pre-reaction complex of the gas-phase addition WOF₄ + HF → W(OH)F₅, singlet
functional: ωB97X-D3(BJ)
H-F bond length (bond that breaks during the reaction): 0.94 Å
hydrogen-fluorine bond order from Mayer analysis for the bond that the reaction breaks: 0.92
W-F internuclear distance for the bond formed in going from reactants to products: 2.50 Å
W-F Mayer bond order (bond formed by the reaction): 0.16
H-O internuclear distance for the bond formed in going from reactants to products: 4.53 Å
H-O Mayer bond order (bond formed by the reaction): 0.00

the reactant complex of the gas-phase protolysis Nb(OH)2F3 + H2O → Nb(OH)3F2 + HF, singlet
functional: ωB97X-D3(BJ)
H-F internuclear distance for the bond formed in going from reactants to products: 2.46 Å
H-F Mayer bond order (bond formed by the reaction): 0.00

gas-phase TS for protolytic formation of RuO(CH₃O)F₃ from RuOF₄ and CH₃OH with release of HF, singlet path
functional: ωB97X-D3(BJ)
forming H–F bond length: 1.18 Å
MBO of the forming H–F bond: 0.46

gas-phase TS for protolytic formation of ReClF₅ from ReF₆ and HCl with release of HF, doublet path
functional: ωB97X-D3(BJ)
forming H–F bond length: 1.29 Å
MBO of the forming H–F bond: 0.28

post-reaction complex of the gas-phase protolysis Pt(CH₃O)F₅ + CH₃OH → Pt(CH₃O)₂F₄ + HF, triplet
functional: ωB97X-D3(BJ)
H-F internuclear distance for the bond formed in going from reactants to products: 0.96 Å
H-F Mayer bond order (bond formed by the reaction): 0.87

protolysis reaction RhF₆(g) + HN(CH₃)₂(g) → Rh(N(CH₃)₂)F₅(g) + HF(g)
functional: ωB97X-D3(BJ)
H-F bond length in the second product (bond formed by the reaction): 0.93 Å
second-product Mayer bond order for the newly created H–F bond: 0.97

the reactant complex of the gas-phase protolysis NbF5 + PH3 → Nb(PH2)F4 + HF, singlet
functional: ωB97X-D3(BJ)
H-F internuclear distance for the bond formed in going from reactants to products: 3.21 Å
H-F Mayer bond order (bond formed by the reaction): 0.00